Q: What does r²SCAN give for WVSSe3 in P3m1?
A: The net magnetic moment μ is 0.2 μB/atom.